Calculated properties

r2SCAN+rVV10 predicts that a near-interface O vacancy in interface model 3 of SiO<sub>2</sub> on Si(001) (0.1 Å into the amorphous SiO2 from interface 1, total charge 0, reaction: Si-Si + NH3 → Si-NH2 + H-Si) (remark: one path at one site in one model; the bonds that change differ from those named; not checked against measurements) has a barrier for the forward reaction of 1.64 eV, a barrier height for the reverse reaction of 1.99 eV and a reaction energy ΔE<sub>r</sub> (E<sub>FS</sub> − E<sub>IS</sub>) of -0.35 eV.